Task: estimate the DFT-r2SCAN result for the (0001) surface of dhcp Co (P63/mmc) (9.9 Å film) (remark: doubtful: it includes the strain energy of another functional's geometry).
Answer: surface energy 2.3 J/m²
In experiments on Co (phase not stated), the mean surface energy is 2.282 J/m² (high temperature, printed temperature unit doubtful).

Q: What does DFT-PBE give for a neutral carbon vacancy defect (next to 6 Ta) in monoclinic tetratantalum hafnium pentacarbide (C2/m, no. 12) (30-atom simulation cell, with respect to the elemental phases) (remark: doubtful: it includes the strain energy of another functional's geometry)?
A: The formation energy is 0.5 eV.